- cubic Y2O3 (#206), defect pair of a Ge substitutional on Y and a H interstitial, charge +2, C1 symmetry: PBEsol at r2SCAN's lattice H-O bond distance at the defect site 1.010 Å, H···O distance from the defect H atom to the nearest acceptor it points toward 1.713 Å